Computed values

Calculations on a self-trapped hole in GeSe2 [Fdd2] with r2SCAN+rVV10 yield a trapping energy of 0.03 eV, a level above valence band of 0.41 eV and a distortion energy of 0.38 eV. Calculations on a self-trapped electron in RbSb2Po4 [P-1] with r2SCAN+rVV10 (remark: no self-trapped carrier was found) yield a trapping energy of 0.00 eV. With DFT-r2SCAN, we obtain for a self-trapped electron in orthorhombic AgAlO2 (remark: no self-trapped carrier was found) a trapping energy of 0.00 eV. With DFT-r2SCAN, we obtain for a self-trapped hole in monoclinic LaNbO4 a trapping energy of 0.47 eV, a level above valence band of 1.64 eV, a distortion energy of 1.17 eV and a hopping barrier of 0.16 eV. With r2SCAN+rVV10, we obtain for a self-trapped electron in C6H6NNaO3S [P21/c] a trapping energy of 0.38 eV, a level below conduction band of 1.05 eV, a distortion energy of 0.67 eV and a hopping barrier of 0.18 eV. Calculations on a self-trapped hole in Zn2GeSiN4 [I-4] with DFT-r2SCAN (remark: no self-trapped carrier was found) yield a trapping energy of 0.00 eV. Calculations on a self-trapped electron in Mg3ZnO4 [Pm-3m] with DFT-r2SCAN (remark: no self-trapped carrier was found) yield a trapping energy of 0.00 eV. With DFT-r2SCAN, we obtain for a self-trapped electron in Si(CN2)2 [Pn-3m] (remark: The perfect crystal gains by a distortion that a defect or a carrier set off in another calculation, so it is probably unstable at 0 K, and these numbers are for the undistorted form) a trapping energy of 1.39 eV, a level below conduction band of 3.72 eV, a distortion energy of 2.25 eV and a hopping barrier of 1.05 eV. With DFT-r2SCAN, we obtain for a self-trapped electron in Zn2As2O7 [C2/c] a trapping energy of 0.11 eV, a level below conduction band of 2.25 eV and a distortion energy of 2.14 eV. With DFT-r2SCAN, we obtain for a self-trapped hole in BeAs2 [C2/c] (remark: no self-trapped carrier was found) a trapping energy of 0.00 eV. With DFT-r2SCAN, we obtain for a self-trapped electron in sodalite-type Ca4Al6O13 (remark: no self-trapped carrier was found) a trapping energy of 0.00 eV. Calculations on a self-trapped hole in rutile-type ZnF2 with DFT-r2SCAN yield a trapping energy of 0.93 eV, a level above valence band of 2.51 eV, a distortion energy of 1.58 eV and a hopping barrier of 0.34 eV. Calculations on a self-trapped hole in C7H14ClN10NdO6 [P-1] with r2SCAN+rVV10 yield a trapping energy of 0.83 eV, a level above valence band of 2.28 eV and a distortion energy of 1.45 eV. With r2SCAN+rVV10, we obtain for a self-trapped hole in Zn2TeSe [P3m1] (remark: no self-trapped carrier was found) a trapping energy of 0.00 eV. With r2SCAN+rVV10, we obtain for a self-trapped electron in 3R-MoSe2 [R3m] (remark: no self-trapped carrier was found) a trapping energy of 0.00 eV. Calculations on a self-trapped electron in Cu6As4S9 [P1] with DFT-r2SCAN (remark: no self-trapped carrier was found) yield a trapping energy of 0.00 eV.